{"compound": "Ca2Pd4SiGeAs2", "space_group": "Amm2", "method": "rVV10", "remark": "doubtful: it includes the strain energy of another functional's geometry", "formation energy referenced to the I4mm phases of CaPd2SiAs and CaPd2GeAs [meV per atom]": -0.340}